DFT results

r2SCAN run on rhombohedral GeSiP₂ [R3m] finished: volume per atom = 22.0 Å^3/atom
r2SCAN+U run on RbCo(SeO4)2 [P-3] finished: volume per atom = 15.3 Å^3/atom
r2SCANh run on trigonal Li₂SrMgP₂ (lithium strontium magnesium phosphide) [P-3m1] finished: volume per atom = 18.4 Å^3/atom
r2SCAN run on Ti3Cr3SbAs2 [P-62m] finished: volume per atom = 16.3 Å^3/atom